DFT results

formula & symmetry & case & theory & static refractive index in the independent-particle approximation & static birefringence Δn (IPA) \\
\hline
BaGeS₃ & P2₁/c, no. 14 & gap: HSE06, wavelength: 589, thickness: 500 & r2SCAN with independent particles and HSE06's gap, at long wavelengths & 2.21 & 0.115 \\